DFT results

Compound, Space group, Case, Functional, Remark, Result
GaN, -, "Sb on the N site, charge +1, spin 1/2, about C1 symmetry, nucleus: Ga with 4 N at 1.92 to 1.95 Å, 4.98 Å from the atom with the most spin", HSE06, -, ⁶⁹Ga nuclear quadrupole coupling eQV_zz/h -8.75 MHz; electric field gradient asymmetry parameter 0.44; atomic spin population (Voronoi partitioning) 0.006 electrons; N_s↑ − N_s↓ in the atom's PAW sphere 0.001 electrons; spin-up minus spin-down p occupation in the atom's PAW sphere 0.004 electrons; d-orbital spin population in the atom's PAW sphere 0.002 electrons
beta-Ga2O3, -, "Co on the Ga site, charge +1, spin 1/2, on the Ga site with 6 O at a mean 2.00 Å, about Cs symmetry, nucleus: Ga with 6 O at 1.92 to 2.13 Å, 3.09 Å from the atom with the most spin, mean of 2 alike", HSE06, -, ⁶⁹Ga nuclear quadrupole coupling eQV_zz/h 10.4 MHz; electric field gradient asymmetry parameter 0.76; atomic spin population (Voronoi partitioning) 0.001 electrons; N_s↑ − N_s↓ in the atom's PAW sphere 0.001 electrons; spin-up minus spin-down p occupation in the atom's PAW sphere 0.001 electrons
InGaZnO4, P2/m, "N on the O site, Ga and Zn ordered in rows, charge +1, spin 1, on the O site with 2 Ga and 2 Zn at a mean 1.99 Å, about Cs symmetry, nucleus: Ga with 4 O at 1.84 to 1.88 Å, 2.67 Å from the atom with the most spin", PBEsol on HSE06 geometries, this charge is never the stable one, ⁶⁹Ga nuclear quadrupole coupling eQV_zz/h -8.25 MHz; atomic spin population (Voronoi partitioning) 0.002 electrons